Computed values

At the PET-OMat-S (machine-learned potential) level, Ru2CoCuAl4 [P4mm] shows an E_f of -0.5 eV atom⁻¹.